Simulation summary

[rev-vdW-DF2] CSiSnTa in P3m1: density = 8.388 g/cm³, mean distance to the nearest neighbour = 2.214 Å, lattice constant a = 3.167 Å, lattice constant c = 15.49 Å, mean distance from the Ta site to its first shell of neighbours = 2.949 Å